Formula; Space group; Case; Method; Magnetic moment [μB per atom]
ZrHf2Cr3N6; No. 38; pressure: 12 GPa; WC; 0.63
iron(II) iodide (FeI2); No. 164; -; DFT (PBEsol); 0.00